tetragonal germanium(IV) oxide, Ni replacing Ge, charge -1, spin 1/2, about D2h symmetry by PBEsol on HSE06 geometries => total net spin on germanium atoms 0.03 electrons, total net spin on nickel atoms 0.75 electrons, total net spin on oxygen atoms 0.22 electrons